DFT results

We ran r2SCAN+rVV10 on Cs4Sn3I12 [#229] and found that its formation energy per atom is -1.03 eV/atom.
When Co2Mn3S4Br2 [#115] is calculated with r2SCAN+rVV10, the magnetic moment is 0.00 μB per atom.
When AcAs [#225] is calculated with HSEsol, the computed smallest valence-to-conduction band separation at the same k-point is 0.58 eV, the density ρ is 7.73 g/cm³ and the formation energy with respect to competing phases is -395 meV atom⁻¹.
When ScNbO4 [#14] is calculated with r2SCAN, the magnetic moment is 0.00 μB per atom.
We ran r2SCAN on Sr3Ca4Al7 [#166] and found that its density ρ is 2.61 g/cm³, its crystal binding energy relative to isolated atoms is 3.02 eV/atom and its N(EF) is 0.62 per eV per atom.
When RbCaBi [#129] is calculated with r2SCAN+rVV10, the compression modulus is 19 GPa.
When BaPtO3 [#186] is calculated with r2SCAN, the formation energy per atom is -1.72 eV/atom.
When CsRbLu2O4 [#13] is calculated with HSE06, the magnetic moment is 0.00 μB per atom.
When CeOs2B2 [#70] (no spin) is calculated with r2SCAN, the average volume per atom is 14.8 Å³/atom.
We ran HSE06 on TaVI6 [#162] and found that its computed Eg is 0.80 eV.
We ran HSE06 on Ga2SnTeSe2 [#156] and found that its computed Eg is 1.12 eV.
We ran PBE on TbDyO2Cl2 [Pmma] and found that its density ρ is 6.80 g/cm³ and its formation energy with respect to competing phases is 38 meV atom⁻¹.
When SrCaF4 [R-3m] is calculated with vdW-DF3-opt2, the average volume per atom is 14.8 Å³/atom.
When CsCoBr3 [#194] is calculated with r2SCAN+rVV10, the density ρ is 4.77 g/cm³.
When BiGaO3 [Pcca] is calculated with HSE06, the computed Eg is 3.15 eV.
We ran r2SCAN on Ru2P2O7 [#162] and found that its density ρ is 4.55 g/cm³, its formation energy with respect to competing phases is 286 meV atom⁻¹ and its crystal binding energy relative to isolated atoms is 5.04 eV/atom.